DFT results

hybrid DFT (HSE06) run on Ir5Rh4 (I4/mmm) (remark: doubtful: it includes the strain energy of another functional's geometry) finished: energy of formation = -0.02 eV per atom